NaGdPd$_{2}$F$_{8}$ in I422
functional: r²SCAN
m(Gd): 6.88 μB